compound; symmetry; method; computed energy band gap [eV]
LiCrGeO4; Imma; DFT-HSE06; 4.47